Calculated properties

When the lead mercury sulfide PbHg<sub>2</sub>S<sub>3</sub> (space group P3m1, #156) is calculated with HSE06 (remark: doubtful: two programs disagree under PBEsol), the V/N is 29.0 Å³/atom.
When wurtzstannite SnZnCu<sub>2</sub>S<sub>4</sub> (+1.2% biaxial strain in the (010) plane) is calculated with HSE06, the longest center-to-vertex distance in the Cu coordination polyhedron is 2.355 Å and the out-of-plane strain ε<sub>⊥</sub> for the (010) orientation is -0.921 %.
We ran r2SCAN on Cu<sub>2</sub>AuGeTe<sub>4</sub> (space group I-42m, #121) (+3% biaxial strain in the (001) plane) and found that its N(E) within ~0.2 eV of E<sub>F</sub> is 0.505 states/eV per atom, its strain energy per atom is 7.989 meV/atom and its mean in-plane stress σ<sub>∥</sub> (positive = tensile) is 1.542 GPa.
When the Fe-Ni compound Fe<sub>3</sub>Ni<sub>5</sub> (space group P4/mmm, #123) (at 3 GPa) is calculated with r2SCAN, the magnetic moment per atom is 1.46 Bohr magnetons per atom.
When VCu2Ge (space group I4/mmm) (-2% uniaxial strain along [110]) is calculated with PBEsol+DMFT, the largest long-lived d-shell local moment in the paramagnetic state is 1.062 μB, the largest instantaneous d-shell magnetic moment is 2.167 μB and the m*/m<sub>band</sub> is 1.917.
We ran mBEEF on CdI2-type SiS<sub>2</sub> and found that its threshold energy for strong absorption (10 per micrometer) is 4.253 eV, its R(589 nm) is 21.34 %, its real part of the complex refractive index at 589 nm is 2.717, its imaginary refractive index (589 nm) is 0.000, its real part of the complex refractive index at 193 nm is 3.479 and its imaginary refractive index (193 nm) is 1.572.
When GeSe<sub>3</sub> (space group P2<sub>1</sub>/m, #11) (-0.8% biaxial strain in the (001) plane) is calculated with rev-vdW-DF2, the N(E) within ~0.2 eV of E<sub>F</sub> is 0.104 states/eV per atom, the strain energy per atom is 0.660 meV/atom and the mean in-plane stress σ<sub>∥</sub> (positive = tensile) is -0.488 GPa.
We ran LDA on Sc<sub>2</sub>SbSe (space group Pmmn, #59) (remark: doubtful: it includes the strain energy of another functional's geometry) and found that its heat of formation is -1.34 eV/atom.
When the Mn-Mo-Cr-Ru compound Mn<sub>2</sub>Mo<sub>2</sub>Cr<sub>3</sub>Ru (space group Pmmm, #47) (at 3 GPa) is calculated with WC (remark: doubtful), the calculated band gap is 0.00 eV.
When CoNi7B4 (space group Amm2) is calculated with PBEsol, the N(E) within ~0.4 eV of E<sub>F</sub> is 0.712 states/eV per atom, the spin polarization P close to the Fermi level is -6.80 % and the maximum atom-resolved spin moment is 0.476 μB.
We ran r2SCAN+D3(BJ) on Ta2WVS8 (space group Imm2) (at 1.5 GPa) and found that its longest center-to-vertex distance in the W coordination polyhedron is 2.408 Å and its volumetric change is -2.871 %.
When the Ta-Ir-Ni compound Ta<sub>2</sub>IrNi<sub>8</sub> (space group C2/m, #12) (+0.75% biaxial strain in the (001) plane) is calculated with PET-OMat-S (machine-learned potential), the strain energy per atom is 1.513 meV/atom and the mean in-plane stress σ<sub>∥</sub> (positive = tensile) is 2.603 GPa.